DFT results

monoclinic FeCoSn2 (space group P21) was studied in PBEsol, where its avg. NN distance at the Sn site (13 neighbors) equals 2.859 Å.